Mg5Pt3 (I4/mcm) by r2SCAN meta-GGA => average volume of magnesium atoms by Bader partitioning 6.0 Å3, average volume of platinum atoms by Bader partitioning 36.3 Å3
YZrIr (Pnma) by r2SCAN meta-GGA => average volume of yttrium atoms by Bader partitioning 16.3 Å3, average volume of zirconium atoms by Bader partitioning 16.1 Å3, average volume of iridium atoms by Bader partitioning 34.7 Å3
Fr2UCl6 (P-3m1) by r2SCAN+U => average volume of francium atoms by Bader partitioning 43.4 Å3, average volume of uranium atoms by Bader partitioning 18.9 Å3, average volume of chlorine atoms by Bader partitioning 34.3 Å3
Y<sub>2</sub>MgSe (R-3m) by r2SCAN+rVV10 => average volume of yttrium atoms by Bader partitioning 20.7 Å3, average volume of magnesium atoms by Bader partitioning 36.7 Å3, average volume of selenium atoms by Bader partitioning 29.9 Å3